Simulation summary

When CH2CHC adsorbed on Rh(100) is calculated with r2SCAN+rVV10//rev-vdW-DF2 (remark: the same calculation in rev-vdW-DF2 missed its lab check), the formation energy relative to CH4(g) and H2(g) is 2.46 eV.